Calculated properties

crystal	symmetry	method	electron band mass [m0]
In4SnTe4	Pa-3	HSE06	0.11